First-principles data

| Crystal | Symmetry | System | Method | Remark | Result |
|---|---|---|---|---|---|
| SiO2/Si(001) stack (structure 2) | - | Si atom (bonded to 3 O at 1.62 Å and 1 Si at 2.44 Å; 1.1 Å from the defect's centre; 2.3 Å into the amorphous SiO2 from the interface) at an O vacancy (charge 0; 1.4 Å into the amorphous SiO2 from the interface) in a stack | r2SCAN ΔSCF on HSE06 geometries | atoms' shifts narrowly missed their lab check; one small model of the interface; the frozen core made Si's shifts 12% too large in test molecules | Si 2p chemical shift relative to the same atom in the absence of the defect -0.93 eV |
| diamond cubic Si | Fd-3m | Al on Si's site next to Ga on Si's site, charge 0, atom: Si with 3 Si at 2.34 to 2.37 Å and 1 Al at 2.40 Å, 2.4 Å from the defect | HSE06 ΔSCF on r2SCAN geometries | such values missed their lab check; one k-point can split like atoms by about 0.3 eV; the frozen core may make Si's shifts 10 to 20% too large | Si 2p core-level shift relative to the perfect crystal -0.44 eV |
| SiO2 (nitrided) on SiC (4H polytype, (11-20) plane) | - | Si atom (bonded to 1 O at 1.63 Å, 1 N at 1.76 Å and 2 C at 1.86 to 1.89 Å; 1.9 Å from the defect's centre; 0.7 Å into the 4H-SiC from the interface) at a C dangling bond (backed by three Si) (charge 0; spin moment 1 μB; 0.8 Å into the 4H-SiC from the interface) in a stack | r2SCAN ΔSCF on HSE06 geometries | atoms' shifts narrowly missed their lab check; one small model of the interface; the mean of any spin-split line; the frozen core made Si's shifts 12% too large in test molecules | Si 2p chemical shift relative to the same atom in the absence of the defect -0.04 eV |